Within HSE06 on r2SCAN geometries, an O atom (bonded to 2 In and 1 Ga at 1.83 to 2.28 Å) in amorphous In-Ga-Zn-O (In:Ga:Zn = 3:1:2) (defect-free quenched configuration #7) (remark: such values missed their lab check; a learned potential made the glass) is found to have a ¹⁷O quadrupolar coupling constant C_Q of 5.01 MHz.

the first intermediate in the aqueous cleavage of the Si-Si bond of SiH2-SiH2 in the ring SiH2(SiH2)3 (a cluster model of amorphous silicon) by F⁻ (3 further explicit waters, etchant at 1 mol/L, associative path; at this point: adduct) was studied in B3LYP-D4/C-PCM, where its Si–Si_LG distance (LG: leaving group) equals 2.511 angstrom, its new Si–F bond length equals 1.904 angstrom and its angle θ between the newly formed bond and the bond to the leaving group (LG) equals 174 degrees.

a vacant Si site near the interface between a pseudomorphic Si0.75Ge0.25 layer and its Si(001) substrate (3.4 Å deep on the Si side of interface 1, 4 Si bonds at the site) was studied in DFT-HSE06 (remark: one site in one model; shallow levels aren't counted; a nearby site is lower; a lower state of another sort isn't counted), where its charge state with minimum formation energy at the Si0.75Ge0.25 VBM equals 0.00 e and its q (EF at Si0.75Ge0.25 CBM) equals -2 e.

Within DFT-HSE06, oxygen vacancy in 1:4:1 amorphous In-Ga-Zn oxide (In:Ga:Zn cation ratio) (174-atom cell, configuration 8) (remark: a learned potential made the glass; not checked against measurements) is found to have a macroscopic migration barrier, highest saddle on the easiest long-range path minus deepest-site energy, q = +2 of 1.32 eV.

Within DFT-r2SCAN, an O atom (bonded to 2 Ga and 2 Zn; 2.86 Å from the defect) at an O vacancy holding two H (charge +2; as one H on metal and a hydroxyl; the missing O was bonded to 1 In, 2 Ga and 1 Zn; nearest metals Ga at 1.7 Å, Ga at 2.2 Å, In at 2.4 Å, Zn at 2.5 Å and Zn at 3.6 Å) in amorphous In-Ga-Zn-O (In:Ga:Zn = 1:2:1) (remark: such values missed their lab check; a learned potential made the glass) is found to have a ¹⁷O quadrupolar coupling constant C_Q of 3.47 MHz and an asymmetry parameter η of the electric field gradient tensor of 0.75.

An O atom (neighbours Ga at 1.83 Å (which has 4 O), Zn at 1.95 Å (4 O), In at 2.10 Å (6 O); H at 2.20 Å; 2.2 Å from the defect) at interstitial H (charge 0; as H on metal; nearest metals Zn at 1.8 Å, Zn at 1.9 Å, Zn at 2.6 Å, Ga at 2.6 Å and Zn at 3.0 Å) in amorphous In-Ga-Zn-O (In:Ga:Zn = 2:1:3) was studied in DFT-r2SCAN (remark: a learned potential made the glass; the structure isn't a minimum in HSE06; this form is never the stable one in HSE06), where its s-orbital spin population in the atom's PAW sphere equals 0.003 electrons and its p-projected spin density integrated over the atomic PAW sphere equals 0.090 electrons.

the reaction CH2CHCHC* → CHCHCHC* + H* on Ir(211) was studied in RPBE//rev-vdW-DF2, where its forward activation barrier from the adsorbed reactant equals 0.50 eV.

Within PBEsol (partly with r2SCAN force constants) + T-matrix and Boltzmann transport, C on In's site in zinc-blende InP (F-43m) (charge +1, no free-carrier scattering, 1e20 defects/cm³) (remark: the same calculation in r2SCAN missed its lab check on dopants that give free carriers; the defect's scattering is probably a little low) is found to have a phonon thermal conductivity at 300 K with defect-induced force-constant changes but no mass difference of 24.1 W/m-K.

A Ga atom (bonded to 4 O; 3.97 Å from the defect) (the lower in coupling of 2 such) at interstitial H (charge -1; as H on metal; nearest metals Zn at 1.6 Å, In at 1.8 Å, Ga at 2.5 Å, Zn at 3.0 Å and In at 3.2 Å) in amorphous InGaZnO4 (cooled at 270 K/ps) was studied in LAK on r2SCAN geometries (remark: such values missed their lab check; a learned potential made the glass; usually not the lowest form at this charge), where its C_Q(⁷¹Ga) equals -16.9 MHz.

The mean line of the regular Ta atoms inside the electrode in a stack of amorphous HfO2 layer between (001)-oriented TaN electrodes was studied in PBEsol on r2SCAN geometries (remark: one small model of the interface), where its std. dev. over atoms of the initial-state Ta 4f BE shift equals 0.16 eV.

Within a collision-limit estimate on ωB97M(2)//PBE0-D3(BJ), the gas-phase reaction HfCl → Hf + Cl (remark: not checked against measurements; spin-orbit coupling is treated only roughly) is found to have a log10 of the upper-bound first-order rate constant (s⁻¹) in the high-pressure limit at 200 °C of -37.4, a log10 of the upper-bound first-order rate constant (s⁻¹) in the high-pressure limit at 300 °C of -28.3 and a log10 of the upper-bound first-order rate constant (s⁻¹) in the high-pressure limit at 400 °C of -21.9.

the reaction Ta((CH3)3CNH)(NH3)* → Ta((CH3)3CNH2)(NH2)* on N-terminated ε-TaN(10-11) was studied in rev-vdW-DF2 (remark: this method puts whole depositions too far uphill), where its reaction energy E_rxn, non-interacting separate adsorbates equals -0.07 eV.

the loss of one O atom from adsorbed CH2C(O)O to the Pt(111) surface, leaving CH2CO* and O* was studied in harmonic transition-state theory on rev-vdW-DF2 (remark: this method missed its lab check on barriers), where its log10 of the forward rate constant in s⁻¹ at 200 °C equals 3.7, its log10 of the forward rate constant in s⁻¹ at 300 °C equals 5.4, its log10 of the forward rate constant in s⁻¹ at 400 °C equals 6.6 and its common logarithm of the rate constant of the back reaction in s⁻¹ per site, at 300 °C and unit coverages equals 5.0.

The reaction butanal → C4H7O* + H* (by C-H scission, with the H going to the surface's N) on pristine TiN(100) (lateral cell area: 1.16 nm²) was studied in r2SCAN+rVV10, where its H–N bond length of the newly formed bond in the product equals 1.03 angstrom.

A surface Al atom (bonded to 3 O and H; 0.3 Å above the adsorbate-free surface's top heavy atom; one of 2 alike) beside reacted SiH4 (split into SiH3 (on Al and O) and H (on Al)) on bare α-Al2O3(0001) (coverage 0.73 per nm²) was studied in r2SCAN+rVV10 (remark: other products may be lower), where its length of the shortest aluminum–oxygen bond equals 1.71 angstrom, its d_max(Al–O) equals 1.72 angstrom and its interatomic distance between bonded Al and H atoms equals 1.78 angstrom.

the gas-phase reaction Si(CH3)3(OH) → Si(CH3)2(OH) + CH3 was studied in RPBE//PBE0-D3(BJ) (remark: not checked against measurements), where its heat of reaction, ΔH, at 298 K equals 339.5 kJ/mol.

the reaction Rh(C2H4)(Cp)* → Rh(C2H4)* + (Cp)* on Si-terminated MnP-type RhSi(011) (axes b < a < c) was studied in r2SCAN+rVV10//rev-vdW-DF2 (remark: the same calculation in rev-vdW-DF2 missed its lab check; the barrier may be far too high, as the path may not begin at the reactant's lowest pose; DFT didn't follow the whole path), where its forward activation barrier from the adsorbed reactant equals 0.64 eV.

Within r2SCAN-D4/SMD//B3LYP-D4 with no outer waters, the aqueous conversion of [Fe(C3H2O4)(OH)(H2O)3] (octahedral, sextet, ligand bound by 2 carboxyl O) to [Fe(C3H2O4)(OH)(H2O)2] (trigonal bipyramidal, sextet, ligand bound by 2 carboxyl O) (balanced by liquid water; ligand, in any protonation state: malonate) (remark: not checked against measurements) is found to have a standard Gibbs energy difference (products − reactants) at 25 °C of 2.7 kJ/mol.

Cl-atom loss on electron ionization of gaseous MoSCl (products: MoS⁺ + Cl + 2 e⁻) was studied in B2GP-PLYP-D3(BJ)//ωB97X-D3(BJ) (remark: not checked against measurements; spin-contaminated), where its thermodynamic threshold energy at 0 K equals 11.89 eV.

Within LC-ωPBE-D3(BJ)/SMD//B3LYP-D4, the aqueous cleavage of the Si-F bond of Si(OSiH3)3-F (a cluster model of fluorinated SiO2) by OH⁻ (3 further explicit waters, etchant at 1 mol/L, associative path) (remark: this method missed its lab check; rough, as its top isn't a saddle) is found to have a Gibbs free energy barrier at 25 °C (largest rise from the reactants or any preceding minimum) of 46.9 kJ/mol and a log10 of the Eyring rate constant per bond (s⁻¹) at 25 °C and 1 M etchant of 4.6.

the gas-phase dissociative electron attachment e⁻ + n-C3F7 → CF3CF2CF + F⁻ (parent molecule: heptafluoropropyl radical) was studied in B2GP-PLYP-D3(BJ)//ωB97X-D3(BJ) (remark: not checked against measurements), where its thermodynamic threshold energy at 0 K equals 1.47 eV.

the protonolysis reaction Zn(C2H5)2(g) + HCOOH(g) → Zn(C2H5)(HCOO)(g) + C2H6(g) was studied in PBE0-D3(BJ)//ωB97X-D3(BJ) (remark: the same calculation in ωB97M-V missed its lab check on activation energies), where its activation enthalpy ΔH‡ at 298 K for the singlet pathway from isolated reactants equals -12.3 kJ/mol.

Within RPBE, an O vacancy near the interface of HfO2/SiO2 on the (001) surface of Si (0.3 Å into the Si from interface 1, the upper (001) face of Si against SiO2, total charge 0, reaction: Si-Si + HF → Si-F + H-Si) (remark: one path at one site in one model; not checked against measurements) is found to have a forward barrier height of 1.08 eV, a reverse barrier of 1.55 eV and an EFS − EIS of -0.48 eV.

Within r2SCAN + Landauer transport, Al at the (10-12)[1-210] symmetric tilt grain boundary in hcp Ru (substituting for Ru, 2.92 solute atoms per nm²) (remark: this method missed its lab check on pure metals' clean boundaries; may not be converged) is found to have a segregation-induced change in GB specific resistance of 0.039 fΩ m², an area-normalized resistance of 0.583 fΩ m², a mean electron reflection probability of 50.4 % and a G/A (Landauer) of 0.8631 ×10¹⁵ S/m².